Calculated properties

Sr2PI (R-3m, no. 166) / r2SCAN+rVV10 / atomic volume 34.1 Å³ per atom